According to DFT-r2SCAN, Ir1 Rh5 (space group Cmmm) has a small-sphere absorption in water over the 400–700 nm range of 6.3 μm²/μm³ and a small-sphere absorption in water over the 700–1350 nm range of 1.5 μm²/μm³. According to DFT-r2SCAN, Ba4Ag3Ga (space group Pmm2) has a small-sphere absorption in water over the 400–700 nm range of 35 μm²/μm³ and a small-sphere absorption in water over the 700–1350 nm range of 7.9 μm²/μm³. According to DFT-r2SCAN, La2GaSi (space group Amm2) has a small-sphere absorption in water over the 400–700 nm range of 13 μm²/μm³ and a small-sphere absorption in water over the 700–1350 nm range of 4.8 μm²/μm³. At the DFT-r2SCAN level, Hf4 Ru5 Ta1 (space group P4/mmm) shows a small-sphere absorption in water over the 400–700 nm range of 9.8 μm²/μm³ and a small-sphere absorption in water over the 700–1350 nm range of 5.5 μm²/μm³.